Calculated properties

Crystal, Case, Method, Remark, "W 4f7/2 XPS peak shift in binding energy, referenced to W with 6 bonded F neighbours in WF6 vapour [eV]"
α-cristobalite SiO2(101) surface with 4.9 single silanol groups per nm², "W atom (in F4W; bonded to 4 F, and to 2 O of the surface) of the adsorbed product of the step O-H* + O-WF5* → (O)2WF4* + HF (earlier: WF6 binds at O-H and loses F as HF), adsorption density 0.61 nm⁻²", PBEsol ΔSCF on r²SCAN+rVV10 geometries, "not checked against measurements; the product may have lower forms; less sure, as electrons probably drifted into a level that the hole pulls down; less sure for a transition metal in a compound", -2.28